Simulation summary

## InGaZnO4 (amorphous, quench rate = 3 K/ps), O atom (bonded to 2 In and 1 Ga; 3.69 Å from the defect) at an O vacancy holding one H (charge +1; as H on metal; the missing O was bonded to 1 Ga and 3 Zn; nearest metals Ga at 1.8 Å, Zn at 1.9 Å, Zn at 2.9 Å, Zn at 3.1 Å and Ga at 3.3 Å)
LAK on r2SCAN geometries results
remark: such values missed their lab check; a learned potential made the glass; includes a lasting rearrangement of the glass
quadrupole coupling C_Q of ¹⁷O: 5.17 MHz